First-principles data

formula & space group & functional & min. optical phonon freq. at Γ (imag. as negative) [cm^-1] \\
\hline
Ni$_3$Cs$_2$Te$_4$ & Fmmm, #69 & PET-OMat-S (machine-learned potential) & 32.90 \\
Ga$_2$Au$_2$Sb & P6$_3$/mmc, #194 & GGA-PBEsol & 26.68 \\
YMg$_5$Ca$_2$ & I4/mmm, #139 & PET-OMAD-S (machine-learned potential) & 75.02 \\
AlPdMg$_4$ & I422, #97 & EAM (force field) & 83.49 \\